AgKN2O4 (space group Cm, No. 8); SevenNet-l3i5+D3(BJ) (machine-learned potential); minimum optical phonon frequency ω_min at the Γ point (imaginary modes negative): 28.42 1/cm
HfGeO4 (space group Cmmm); DFT (PBEsol); calculated energy gap: 1.7 eV
Ta2CrO7 (space group Cm, No. 8); r2SCAN meta-GGA; max. atomic spin moment ms: 2.650 Bohr magnetons
Cu2Pt (space group I4/mmm, No. 139); PET-OMat-S (machine-learned potential); ΔEf: -0.1 eV/atom